crystal & space group & system & theory & mean distance from Pb to its 4 nearest neighbours [Å] \\
\hline
SnPbCSi & #25 & 1 + 1 superlattice & DFT-r2SCAN & 2.512 \\